DFT results

Formula & System & Method & Remark & Result \\
\hline
hydrolysis of the Si–N bond in the silicon nitride cluster model Si(OH)₃-NH₂ by water in aqueous solution & 1 further explicit water, in pure water, associative path & ωB97M-V/SMD//B3LYP-D4 & this method missed its lab check; the change with temperature is unreliable; ωB97M-V's Si-N barriers are far below those from measured etch rates & Gibbs energy barrier at 80 °C (largest rise from the reactants or any minimum reached first) 77.1 kJ/mol; log10 of the Eyring rate per bond in s⁻¹ (80 °C, in pure water) 1.5; Gibbs energy barrier at 160 °C (largest rise from the reactants or any minimum reached first) 91.0 kJ/mol; log10 of the Eyring rate per bond in s⁻¹ (160 °C, in pure water) 2.0 \\
aqueous Ge-Sn scission with HF as the etching species (GeH₃-SnH₃ cluster for GeSn) & extra explicit H2O: 3, etchant: 1 mol/L, pathway: direct, no adduct & ωB97M-V/SMD//B3LYP-D4 & this method missed its lab check; the change with temperature is unreliable & Gibbs energy barrier at 80 °C (largest rise from the reactants or any minimum reached first) 152.1 kJ/mol; log10 of the Eyring rate per bond in s⁻¹ (80 °C, 1 mol/L of etchant) -9.6 \\
aqueous Si(GeH₃)₂(OH)-GeH₃ + HF₂⁻ reaction (Si–Ge cleavage, SiGe cluster model) & explicit solvation by 3 further H2O, 1 mol dm⁻³ etchant, by an associative mechanism & ωB97M-V/SMD//B3LYP-D4 & this method missed its lab check; the change with temperature is unreliable; ωB97M-V's barriers for Ge and SiGe are far above those from measured etch rates & Gibbs energy barrier at 80 °C (largest rise from the reactants or any minimum reached first) 76.2 kJ/mol; log10 of the Eyring rate per bond in s⁻¹ (80 °C, 1 mol/L of etchant) 1.6 \\
Si–C bond cleavage in the SiC or SiCO cluster model Si(OH)₃-CH₂SiH₃ by HF in aqueous solution & no further explicit waters, etchant at 1 mol/L, associative path & ωB97M-V/SMD//B3LYP-D4 & this method missed its lab check; the change with temperature is unreliable & Gibbs energy barrier at 80 °C (largest rise from the reactants or any minimum reached first) 163.4 kJ/mol; log10 of the Eyring rate per bond in s⁻¹ (80 °C, 1 mol/L of etchant) -11.3 \\